Simulation summary

Task: estimate the PBEsol ΔSCF on r²SCAN+rVV10 geometries result for a C atom (in C12H33HfN4; bonded to 3 H and C; C-C 1.52 Å) of reacted Hf(NEtMe)4 (turned into C12H33HfN4 (with H from the slab, on O)) on amorphous SiO₂ with 4.1 OH groups/nm² (adsorbed at an areal density of 0.69/nm²) (remark: not checked against measurements; one small patch, and a learned potential made the glass; the surface is metastable, as it has a lower form; other products may be lower).
Answer: C 1s CLS (ref.: C bonded to 3 H and 1 C in gaseous Hf(NMeEt)4) -0.01 eV